Calculated properties

TS for inward diffusion of P into Si-terminated tetragonal WSi2(112), 1.2 P atoms per nm², between the lowest-energy site up to 2.15 Å below the surface and the lowest-energy site 2.15–4.3 Å below it by rev-vdW-DF2 (remark: the saddle leads to a state with a displaced host atom) -> height of the phosphorus atom over the uppermost atoms of the pristine surface -4.03 Å, shortest P–Si distance 2.10 Å, shortest P–W distance 2.19 Å, partial charge on P from Bader analysis -1.32 e
transition state for diffusion of P into the Si-terminated hexagonal MoSi2(10-11) surface, phosphorus coverage 1.4 nm⁻², connecting the most favorable sites on the surface and at most 2.15 Å beneath it by rev-vdW-DF2 (remark: the saddle leads to a state with a displaced host atom) -> height of the phosphorus atom over the uppermost atoms of the pristine surface -1.93 Å, shortest P–Mo distance 2.19 Å, shortest P–Si distance 2.23 Å, partial charge on P from Bader analysis -1.05 e
atomic phosphorus incorporated interstitially just below the (100)-oriented Ir surface, areal phosphorus concentration 1.7 nm⁻², lowest-energy configuration with the atom 2.15–4.3 Å below the surface by rev-vdW-DF2 (remark: the real surface reconstructs, unlike this one; a host atom moved far off its site) -> height of the phosphorus atom over the uppermost atoms of the pristine surface -2.60 Å, shortest P–Ir distance 2.16 Å, partial charge on P from Bader analysis 0.46 e